LDA gives a La₃Si₂C₂(100) slab (space group I4/mmm) (slab thickness = 3.8 Å) (remark: doubtful: it includes the strain energy of another functional's geometry) a surface formation energy of 1.12 J m-2.
PET-OMat-S (machine-learned potential) predicts that a CoPtZn₂(110) slab (space group Fm3̄m) (slab thickness = 4.2 Å) has a surface formation energy of 1.33 J m-2.